Compound & Symmetry & Method & Result \\
\hline
orthorhombic KSCN & - & DFT-r2SCAN & ion-clamped dielectric constant 2.76; min ω$_{opt}$(Γ) 68 cm-1; frequency of the highest optical mode at the Γ point (LO–TO splitting included) 2099 cm-1; average polar-mode frequency ⟨ω⟩ 119 cm-1 \\
ordered K$_{2.5}$Na$_{0.5}$OCl & Amm2 & DFT-r2SCAN & ion-clamped dielectric constant 2.60 \\